Computed values

VASP (HSE06 single points, Freysoldt) run on HfO2 with a four-coordinated vacancy next to lanthanum under Δμ(O) = −4.15 eV conditions (remark: Fermi level 2 eV below the conduction edge) finished: ΔEf = 3.46 eV